Computed values

* ZrTiTe4 [P2/m]: rev-vdW-DF2 mass per unit volume 6.38 g/cm^3, formation energy with respect to competing phases 12 meV per atom, total density of states (TDOS) at EF 0.42 per eV per atom
* beta-silicon nitride: r²SCAN+rVV10 mass per unit volume 3.21 g/cm^3, formation energy with respect to competing phases -519 meV per atom, E_coh per atom 6.15 eV/atom; vs expt.: density = 3.1 g/cm³ (β, ceramic, hot-pressed); Si3N4 (hexagonal): cohesive energy = 5.93 eV per atom (atomization energy from thermochemical data at 298 K)
* Ba2BiInO6 [Fm-3m]: r²SCAN+rVV10 mass per unit volume 7.70 g/cm^3, formation energy with respect to competing phases -34 meV per atom, E_coh per atom 4.89 eV/atom
* trigonal RbK2HoP2O8 [P-3m1]: r²SCAN mass per unit volume 4.05 g/cm^3, formation energy with respect to competing phases 0 meV per atom